First-principles data

compound, space group, theory, result
PdTi3C, "I4/mcm, no. 140", r2SCAN, "ħω_p (intraband, unscreened) 2.89 eV; smallest principal Drude plasma energy ħω_p 2.56 eV; energy of the lowest-lying plasmon 11.70 eV; solar energy absorption of an opaque layer 47 %; visible transmittance T_vis at a film thickness of 10 nm 24 %; width of the photon-energy range with hyperbolic dispersion 0.00 eV"
Zn6Sc2Si3, "P-62m, no. 189", r2SCAN, "ħω_p (intraband, unscreened) 2.24 eV; smallest principal Drude plasma energy ħω_p 2.12 eV; energy of the lowest-lying plasmon 14.90 eV; solar energy absorption of an opaque layer 43 %; visible transmittance T_vis at a film thickness of 10 nm 12 %; width of the photon-energy range with hyperbolic dispersion 0.00 eV"
Pd6CaSi4, "P-6m2, no. 187", r2SCAN, "ħω_p (intraband, unscreened) 3.74 eV; smallest principal Drude plasma energy ħω_p 3.54 eV; energy of the lowest-lying plasmon 17.79 eV; localised surface plasmon Q factor (−ε1/ε2) for 633 nm light 0.08; solar energy absorption of an opaque layer 42 %; visible transmittance T_vis at a film thickness of 10 nm 31 %"
InCu2Sr, "R-3m, no. 166", r2SCAN, "ħω_p (intraband, unscreened) 5.71 eV; smallest principal Drude plasma energy ħω_p 2.73 eV; energy of the lowest-lying plasmon 10.75 eV; localised surface plasmon Q factor (−ε1/ε2) for 633 nm light 1.2; solar energy absorption of an opaque layer 35 %; visible transmittance T_vis at a film thickness of 10 nm 51 %"